Computed values

compound, system, functional, remark, result
"mono-H-terminated Si(111), one H per top-layer Si", "etch step (*Si)SiCl3 + HCl(g) → *SiH + SiCl4(g) (HCl breaking the last Si-Si back bond; once the site has reacted with 2 HCl), 1.15 nm² cell", RPBE//r²SCAN+rVV10, r2SCAN+rVV10 missed its lab check on barriers; a higher saddle may lie on the way; other bonds change too, "intrinsic barrier from the adsorbed state 2.04 eV; TS energy relative to separated reactants 2.08 eV; E_a,rev (from the adsorbed products) 3.11 eV; overall barrier height with desorption, max(E_j − E_i) for state j after state i 2.08 eV"
"methyl-terminated amorphous SiO2 with residual OH (2.8 Si-CH3 and 1.4 OH per nm²), a model of SiOCH", "reaction O-H* + Mo(PhEt)2 → O-Mo(PhEt)(PhEt·H)* (Mo(PhEt)2 = bis(ethylbenzene)molybdenum), 1.45 nm² cell", ωB97M-V//r²SCAN+rVV10, r2SCAN+rVV10 missed its lab check on barriers; a lower path may exist; one patch of a glass that a learned potential made; the saddle may be that of another motion; the slab may have a lower form, transition-state energy relative to the adsorbed state 1.72 eV; TS energy relative to separated reactants 0.73 eV